* CrTiCN (Pmmm), +3% shear strain between [010] and [001]: DFT-PBEsol magnetic moment 0.00 μ_B/atom